formula  space group  theory  result
Sc4NiPt5  #12  DFT (r2SCAN)  computed energy band gap 0.00 eV
TbNiAl4  #63  DFT (r2SCAN)  mean Bader effective charge QB of Tb 1.35 e; mean Bader effective charge QB of Ni -3.69 e; mean Bader effective charge QB of Al 0.58 e
GaSe2  #1  r²SCAN+rVV10 shifted to the HSE06 gap  real part of the refractive index at 589 nm with the electric field 42° off the a axis 2.76; 589 nm refractive index for polarization 49° off the c-axis 2.95; index of refraction at 589 nm along a principal axis tilted 42° from b 4.10
AgCuO2  #10  r²SCAN+U  ⟨V_Bader⟩(Ag) 15.8 Å3; ⟨V_Bader⟩(Cu) 11.7 Å3; ⟨V_Bader⟩(O) 11.6 Å3